Simulation summary

With r2SCAN+rVV10, we obtain for one Xe atom in hydrogenated amorphous silicon, with 10% H (modelled as H12Si108) (at one cell's lowest site, centred 2.55 Å from the nearest atom of the undisturbed glass, closest contact Xe to H 2.72 Å, at rest) (remark: a learned potential made the glass) a Bader charge of Xe of 0.01 e, a largest displacement of an atom of the glass of 0.19 Å and a strain energy of the glass of 0.07 eV.